## UGa3 [Pm-3m]
rVV10 results
density of states within about 0.4 eV of the Fermi level: 1.015 states/eV per atom
largest spin moment on one atom: 2.099 μB
experiment: ordered moment = 0.72 μB (Cu3Au type, for U, 4.2 K, neutron diffraction)

## AgAuMgZr [F-43m], Ta dopant on a Zr site, 1 in 8
r²SCAN results
substitution energy: 1.76 eV

## HfTaW2Si2 [Fmm2], (110) surface, 8.7 Å film
OFR2 results
remark: doubtful: it includes the strain energy of another functional's geometry
surface energy: 2.40 J/m2

## titanium monoselenide [P-6m2], (11-20) surface, 8.4 Å film
r2SCAN+SOC results
calculated band gap: 0.00 eV

## AuMg8Rh3 [C2/m]
PET-MAD-S 1.6 (machine-learned potential) results
shear modulus (Hill average): 40.56 GPa
Young's modulus (Hill average): 103.5 GPa
highest zone-centre vibration of the computed cell: 345.2 cm⁻¹
energy of mixing from Mg2Rh and Mg2Au in the I4/mmm structure: 5.069 meV/atom
Poisson's ratio (Hill average): 0.276
longitudinal speed of sound in a polycrystal: 4.805 km/s

## AlCuMg3PdY3 [P3], neutral Pd-on-Mg antisite, 27-atom cell
r²SCAN results
density of states within about 0.4 eV of the Fermi level: 0.697 states/eV per atom

## BiTiZn, (001)-oriented film, about 14 Å thick ({001} on the underlying tetragonal axes)
HSE06 results
work function: 4.11 eV

## m-hafnium oxide, Mg dopant on a Hf site, 12.5% Mg
mBJ results
net spin moment of the cell: 2 μB
largest spin moment on one atom: 0.744 μB

## AgAu6CdMn [Cm]
LDA results
remark: doubtful: it includes the strain energy of another functional's geometry
energy of mixing from MnAu6Ag2 and MnAu6Cd2 in the C2/m structure: -10.70 meV/atom

## Ca5Ge3O [Fmmm], Co dopant on a Ge site (8-fold site), 1 in 12
LDA results
density of states within about 0.4 eV of the Fermi level: 0.638 states/eV per atom
spin polarisation near the Fermi level: -23.39 %
net spin moment of the cell: 1.912 μB
largest spin moment on one atom: 1.654 μB

## AsTe [P-3m1]
rVV10 results
calculated gap between filled and empty levels: 0.000 eV

## Bi2PbPo4 [R-3m]
rVV10 results
formation energy: -0.17 eV/atom

## Ta4NbC5 [I4/m], (001) surface, 6.7 Å film
HSE06 results
work function: 3.50 eV

## Co4FeNi3 [R3m]
MEAM (force field) results
elastic constant C44: 76.30 GPa
Poisson's ratio (Hill average): 0.320
longitudinal speed of sound in a polycrystal: 6.104 km/s
transverse speed of sound in a polycrystal: 3.140 km/s
elastic Debye temperature: 469.1 K

## Ca2Ge2NiRh [P-4m2]
PBEsol results
density of states within about 0.4 eV of the Fermi level: 0.737 states/eV per atom

## Cu8Ga6Ni [R-3], (10-11) surface, 11.0 Å film
LDA results
remark: doubtful: it includes the strain energy of another functional's geometry
surface energy: 1.39 J/m2

## SbScSeTe2 [C2/m], neutral Te-on-Se antisite (next to 6 Sb), 30-atom cell, from the pure elements
rVV10 results
remark: doubtful: it relaxed to a cell whose proportions differ from the given one's by over 8%
formation energy: 0.54 eV

## CuSTl [P4/nmm]
LDA results
shear modulus (Hill average): 12.47 GPa
Young's modulus (Hill average): 33.97 GPa
elastic constant C11: 73.60 GPa
elastic constant C12: 20.19 GPa
elastic constant C13: 35.44 GPa
elastic constant C33: 44.77 GPa

## Ti2Mo2S7Te [P3m1]
HSE06+D3(BJ) results
density of states within about 0.4 eV of the Fermi level: 0.208 states/eV per atom
spin polarisation near the Fermi level: 31.19 %
largest spin moment on one atom: 0.497 μB

## Au2Ni [I4/mmm]
PBEsol results
bulk modulus: 187 GPa

## Nb6PtV [I4/mmm], (100) surface, 6.8 Å film
r²SCAN results
mean distance to the nearest neighbour: 2.720 Å
distance between the film's outermost nuclei: 4.599 Å
shortest distance between two atoms: 2.662 Å

## Ag5Cu3 [Pmm2], In dopant on an Ag site (next to 7 Ag and 6 Cu), 1 in 20
LDA results
remark: doubtful: it includes the strain energy of another functional's geometry
substitution energy: -0.27 eV

## tin diselenide, two-dimensional crystal
r2SCAN+D3(BJ) results
electron affinity: 5.25 eV

## N5Sc6 [C2/m], (110) surface, 4.5 Å film
r²SCAN results
mean distance to the nearest neighbour: 2.053 Å
distance between the film's outermost nuclei: 3.677 Å
shortest distance between two atoms: 1.994 Å